Computed values

Formula, Space group, Theory, Total DOS at the Fermi energy [per eV per atom]
Y₂ThRu₆, C2/c, r²SCAN, 0.886